[DFT-PBEsol] tetragonal Al8Ge in I4/mmm, tetragonal: average DOS within approximately ±0.2 eV of the Fermi level = 0.402 states/eV per atom
[DFT-r2SCAN] Ta2W5 in C2/m, +2% biaxial strain in the (001) plane: average DOS within approximately ±0.2 eV of the Fermi level = 0.391 states/eV per atom, E(ε) − E(0) = 18.97 meV per atom, mean in-plane stress σ∥ (positive = tensile) = 9.138 GPa
[DFT-HSE06] orthorhombic Hf2NbAl in Cmcm, orthorhombic, -3% uniaxial strain along [001], other dimensions held: average DOS within approximately ±0.2 eV of the Fermi level = 0.599 states/eV per atom, E(ε) − E(0) = 13.31 meV per atom, longitudinal stress in uniaxial tension (+) or compression (−) = -7.229 GPa
[HSE12] PuGe in Pnma, +0.5% biaxial strain in the (100) plane: average DOS within approximately ±0.2 eV of the Fermi level = 0.268 states/eV per atom, spin polarization near EF = 6.63 %, largest atomic spin magnetic moment = 5.018 μ_B
[DFT-r2SCAN] La2CrCu3P4 in P-4m2, on the lattice of La2CrIr3P4 (remark: doubtful): average DOS within approximately ±0.2 eV of the Fermi level = 0.233 states/eV per atom
[MS1] tetragonal FeAlPb in I4mm, tetragonal: average DOS within approximately ±0.2 eV of the Fermi level = 0.933 states/eV per atom, mean magnitude of the group velocity on the Fermi surface = 2.853 10⁵ m/s, spin polarization near EF = -63.25 %, largest atomic spin magnetic moment = 2.391 μ_B
[revTPSS] tetragonal Ta3NbRu4 in I4/mmm, tetragonal, -1.6% uniaxial strain along [110]: average DOS within approximately ±0.2 eV of the Fermi level = 0.805 states/eV per atom
[optB88-vdW] 2H-niobium diselenide, +4.5% uniaxial strain along [1-100]: average DOS within approximately ±0.2 eV of the Fermi level = 1.012 states/eV per atom, E(ε) − E(0) = 16.32 meV per atom, longitudinal stress in uniaxial tension (+) or compression (−) = 5.076 GPa
[DFT-r2SCAN] orthorhombic Ti4N3 in Cmmm, orthorhombic: average DOS within approximately ±0.2 eV of the Fermi level = 0.511 states/eV per atom
[DFT-PBEsol] NpIr2Ge2 in I4/mmm: average DOS within approximately ±0.2 eV of the Fermi level = 1.877 states/eV per atom, spin polarization near EF = 80.19 %, largest atomic spin magnetic moment = 3.609 μ_B
[DFT-PBEsol] Hf3P4 in C2/m: average DOS within approximately ±0.2 eV of the Fermi level = 0.220 states/eV per atom
[DFT-PBEsol] bcc lead, +0.5% uniaxial strain along [001]: average DOS within approximately ±0.2 eV of the Fermi level = 0.571 states/eV per atom, mean magnitude of the group velocity on the Fermi surface = 13.54 10⁵ m/s, E(ε) − E(0) = -0.190 meV per atom, longitudinal stress in uniaxial tension (+) or compression (−) = -0.269 GPa